Q: What does vdW-DF-C09 give for trigonal Rb2RuF6 (rubidium ruthenium fluoride) in P-3m1?
A: The density of states within about 0.2 eV of the Fermi level is 0.811 states/eV per atom, the spin polarisation near the Fermi level is -100 % and the largest spin moment on one atom is 1.455 μB.

Q: What does DFT-PBE give for trigonal intermetallic PdNiIn3 in P3m1?
A: The density of states within about 0.2 eV of the Fermi level is 0.306 states/eV per atom.

Task: estimate the rSCAN result for Fe3SO6 in R3 (at 15 GPa).
Answer: density of states within about 0.2 eV of the Fermi level 0.697 states/eV per atom, spin polarisation near the Fermi level -31.11 % and largest spin moment on one atom 3.829 μB

Q: What does DFT-PBEsol give for rhombohedral NbNiSi4 (niobium nickel silicide) in R-3m?
A: The density of states within about 0.2 eV of the Fermi level is 0.385 states/eV per atom.

Task: estimate the rev-vdW-DF2 result for orthorhombic AuS2 (gold sulfide) in Fmmm.
Answer: density of states within about 0.2 eV of the Fermi level 1.022 states/eV per atom and mean Fermi velocity 2.970 10⁵ m/s

Task: estimate the DFT-PBEsol result for trigonal Nb2C (niobium carbide) in P-3m1 (+1.6% equibiaxial strain in (0001)).
Answer: density of states within about 0.2 eV of the Fermi level 0.516 states/eV per atom, energy relative to the unstrained cell 10.31 meV/atom and mean in-plane stress, positive in tension 7.392 GPa

Q: What does DFT-PBEsol give for orthorhombic CGe3Pb2Si2 in Amm2 (at the lattice parameters of Sn2Si2CGe3)?
A: The density of states within about 0.2 eV of the Fermi level is 0.314 states/eV per atom.

Q: What does DFT (LDA) give for trigonal SSeTi in P-3m1?
A: The density of states within about 0.2 eV of the Fermi level is 0.282 states/eV per atom.